Q: What does Boltzmann transport in two models of scattering (r²SCAN's bands fitted to HSE06's, with spin-orbit coupling) give for ordered HfTe0.75Se1.25 (space group R3m, no. 160)?
A: The two-signed Seebeck coefficient S (T = 300 K) is 0.0 μV K⁻¹.

Q: What does Boltzmann transport in two models of scattering (r²SCAN's bands fitted to HSE06's, with spin-orbit coupling) give for HfTeS (space group C2/m, no. 12) (temperature: 300, bands: hse06, doping: 20)?
A: The two-signed Seebeck coefficient S (T = 300 K) is 13 μV K⁻¹.

Q: What does Boltzmann transport in two models of scattering (r²SCAN's bands fitted to HSE06's, with spin-orbit coupling) give for BiPd2ScLaSb (space group P-4m2, no. 115) (temperature: 300, bands: hse06, doping: 20)?
A: The two-signed Seebeck coefficient S (T = 300 K) is -4 μV K⁻¹.

Task: estimate the Boltzmann transport in two models of scattering (r²SCAN's bands fitted to HSE06's, with spin-orbit coupling) result for InAgTe2 (space group R3m, no. 160) (temperature: 300, bands: hse06, doping: 20).
Answer: two-signed Seebeck coefficient S (T = 300 K) 0.0 μV K⁻¹

Q: What does Boltzmann transport in two models of scattering (r²SCAN's bands fitted to HSE06's, with spin-orbit coupling) give for BiSn2Ga (space group I-42d, no. 122)?
A: The two-signed Seebeck coefficient S (T = 300 K) is -19 μV K⁻¹.

Task: estimate the Boltzmann transport in two models of scattering (r²SCAN's bands fitted to HSE06's, with spin-orbit coupling) result for Bi2Ni2ScLa (space group P-4m2, no. 115) (temperature: 300, bands: hse06, doping: 20).
Answer: two-signed Seebeck coefficient S (T = 300 K) 0.0 μV K⁻¹

Task: estimate the Boltzmann transport in two models of scattering (r²SCAN's bands fitted to HSE06's, with spin-orbit coupling) result for wurtzite HgTe.
Answer: two-signed Seebeck coefficient S (T = 300 K) -65 μV K⁻¹

Q: What does Boltzmann transport in two models of scattering (r²SCAN's bands fitted to HSE06's, with spin-orbit coupling) give for SnBaSb2 (space group I-42d, no. 122) (temperature: 300, bands: hse06, doping: 20)?
A: The two-signed Seebeck coefficient S (T = 300 K) is 0.0 μV K⁻¹.